## Ni₃O₂ (space group No. 63)
PBEsol+DMFT results
calculated band gap: 0.0 eV

## B₂NSb, freestanding sheet, strained +2.25% along both in-plane axes
r2SCAN results
calculated band gap: 0.4 eV

## AlY₄P₅ (space group No. 87)
HSE06 results
calculated band gap: 0.0 eV

## Cr3Ge (space group Pm-3n), +0.5% uniaxial strain along [111]
LDA results
calculated band gap: 0.0 eV
experiment: unstrained Cr3Ge (A15, Pm-3n): band gap 0 eV (a metal, no gap)

## CsKGe2H6 (space group Pm)
r2SCAN results
calculated band gap: 2.7 eV

## La₄O₃ (space group No. 139), ε_biax = +1% in the (001) plane, all other strains zero
AM05 results
calculated band gap: 0.0 eV

## Cu₂V₃Ta (space group No. 1)
PBEsol results
calculated band gap: 0.0 eV

## Mo₂Ti₃C₂N₃ (space group No. 160), at 5 GPa
BEEF-vdW results
calculated band gap: 0.0 eV

## Cd3Hg2Zn3S8 (space group P3m1), -0.5% uniaxial strain along [0001]
HSE06 results
calculated band gap: 1.6 eV

## Tm₂O₂Se (space group No. 164)
LDA (VWN) results
calculated band gap: 0.0 eV

## TaTiVB₃ (space group No. 44)
r2SCAN results
calculated band gap: 0.0 eV

## SnZnAg₂S₄ (space group No. 112)
HSE06 results
calculated band gap: 1.5 eV